Computed values

We ran r2SCAN+rVV10 on the etch step *In + *OH + HBr(g) → *In-Br + H2O(g) (HBr turning OH into H2O) on bixbyite In₂O₃(111), hydroxylated, bridging OH at 3.4 per nm² (simulation cell of 1.78 nm²) and found that its length of the newly formed In–Br bond in the product is 2.97 Å.